compound; case; theory; remark; infrared intensity (per cell, field normal to the surface) [km/mol]
amorphous SiO₂ with 4.1 OH/nm²; "band of the antisymmetric C-H stretch of CH3 bonded to N (mixed with the antisymmetric C-H stretch of CH3 bonded to C; the higher in wavenumber of 2 such; 2 modes per cell) at the reacting site before the step (O)2Hf(NEtMe)2* + H2O → (O)2Hf(NEtMe)(OH)* + HNEtMe (earlier: Hf(NEtMe)4 binds at O-H and loses NEtMe as HNEtMe, then the grafted group loses NEtMe as HNEtMe to another O-H), 1.5 nm² supercell"; rev-vdW-DF2; "not checked against measurements; one small patch, and a learned potential made the glass"; 5.9
NH₂/NH-terminated β-Si₃N₄(0001) (6.0 NH₂ nm⁻², 6.0 NH nm⁻²); band of the bend of NH bonded to two Si (2 modes per cell) at the reacting site before the step Mo(CO)6 → Mo(CO)5* + CO, 1.5 nm² supercell; DFT (PBEsol); not checked against measurements; 20
clean Si(001)-2×1; "band of the wag of NH2 bonded to Ge (mixed with the Ge-N stretch of NH2 bonded to Ge; one mode per cell) at the reacting site after the step NH3(g) → NH2* + H* (at neighbouring atoms of two dimers in one row (bare Ge and bare Ge)), 2.4 nm² cell"; DFT (PBEsol); "not checked against measurements; the product may have lower forms"; 1.4